DFT results

Compound & Space group & Case & Method & Remark & Calculated min. direct gap [eV] \\
\hline
tetragonal SnCs$_2$Cl$_2$At$_2$ & I4/mmm, No. 139 & (100)-oriented surface, 11.1 Å slab & HSE & - & 2.680 \\
Al$_2$BaS$_4$ & - & slab model of the (100) surface, thickness: approx. 8 Å, indexing: ordered cell & optB88-vdW & - & 3.360 \\
monoclinic Cd$_2$BaCs$_2$Te$_4$ & C2/m, No. 12 & - & PBEsol+D3(BJ) & - & 1.454 \\
tetragonal TaNa$_2$CsS$_4$ & I$\bar{4}$2m, No. 121 & (100)-oriented surface, 14.4 Å slab & HSE & - & 3.342 \\
monoclinic SnSr$_2$S$_3$ & C2/c, No. 15 & - & r²SCAN+rVV10 & - & 2.268 \\
InGa2P2Sb & Imm2 & - & HSE & - & 0.875 \\
monoclinic TaScS$_4$ & P2/m, No. 10 & freestanding sheet, 3 ML & rev-vdW-DF2 & doubtful: the gap is so narrow that the bands may be crossed or inverted & 0.026 \\
monoclinic HfTlS$_2$F & P2$_1$/m, No. 11 & (010)-oriented surface, 3.6 Å slab & r²SCAN+SOC & - & 2.441 \\
Ga2AlNAs2 & Cm & - & HSE & doubtful & 0.334 \\
scheelite-type RbO$_4$I & - & (001)-oriented surface, 9.7 Å slab & HSEsol & - & 4.790 \\
monoclinic ordered Mg$_{0.4}$Cd$_{0.6}$S$_{0.4}$Se$_{0.6}$ & Cm, No. 8 & - & HSE & - & 2.152 \\
trigonal PtSSe & P$\bar{3}$m1, No. 164 & freestanding sheet, number of layers: 1 & HSE06+D3(BJ) & - & 2.464 \\